Task: estimate the r²SCAN + T-matrix and Boltzmann transport result for Zr_C in 4H-SiC (4H polytype, quasi-cubic (k) C site, charge +2, Zr relaxed off the site, no free-carrier scattering, 1e20 defects/cm³, averaged over directions) (remark: this method missed its lab check on dopants that give free carriers).
Answer: lattice thermal conductivity at 300 K (with only the defect's mass change) 177 W/(m K)